Calculated properties

Calculations on a (10-10)-oriented surface of Al3PdRh2Hf3 [P-62m] (18.5 Å thick film) with BEEF-vdW (remark: doubtful: it includes the strain energy of another functional's geometry) yield a surface energy σ of 2.15 J/m².
Calculations on the (10-10) surface of Sc6MoAs2 [P-62m] (12.6 Å film) with GGA-PBEsol yield a surface energy σ of 1.13 J/m².
Calculations on the (100) surface of YPt2Cu [I4/mmm] (10.2 Å film) with MACE-MPA-0 (machine-learned potential) yield a surface energy σ of 1.32 J/m².
With LDA, we obtain for a (001)-oriented surface of Ga4In4Mg [I4/mmm] (9.4 Å thick film) (remark: doubtful: it includes the strain energy of another functional's geometry) a surface energy σ of 0.51 J/m².
With HSE06, we obtain for the (10-11) surface of VMo6 [R-3m] (11.2 Å film) (remark: doubtful: it includes the strain energy of another functional's geometry) a surface energy σ of 3.47 J/m².
Calculations on a (100)-oriented surface of NiHf2Si2 [P4/mbm] (6.1 Å thick film) with HSE06 (remark: doubtful: it includes the strain energy of another functional's geometry) yield a surface energy σ of 2.11 J/m².
Calculations on a (11-20)-oriented surface of In2AuNi [P-3m1] (4.2 Å thick film) with r2SCAN+SOC (remark: doubtful: it includes the strain energy of another functional's geometry) yield a surface energy σ of 1.00 J/m².
Calculations on a (101)-oriented surface of Ru3Ti2Sc [P4/mmm] (11.7 Å thick film) with HSE06 (remark: doubtful: it includes the strain energy of another functional's geometry) yield a surface energy σ of 2.78 J/m².